H-terminated Si(110) (initially one H per surface Si) with 4.8 H atoms per nm² replaced by F, recoil ejection of SiF from the surface, 9.502 eV center-of-mass recoil of SiF along the outward normal, with its Si atom 1.29 Å below the highest atom and 3 Si-Si bonds to the substrate, cell area 1.25 nm², T = 0 K, one trajectory / r2SCAN molecular dynamics / largest displacement in the slab (as the SiF comes clear) 0.49 Å
reconstructed amorphous InGaZnO4 with OH, then OH replaced by Cl at 5.2 per nm², recoil ejection of GaCl from the surface, kick along the outward normal to the group GaCl as a whole with ligands that it shared with its neighbours, which has 3 Ga-O and 1 Cl-In bonds to the surface and whose Ga lies 3.27 Å below the highest atom, 1.16 nm² cell at 0 K, one trajectory after a recoil of 15.49 eV / r2SCAN molecular dynamics (remark: a learned potential made the glass) / largest displacement in the slab (as the GaCl comes clear) 1.10 Å